Formula  Method  Energy relative to the R3m structure [meV/atom]
2H-silicon carbide  MEAM (force field)  4.41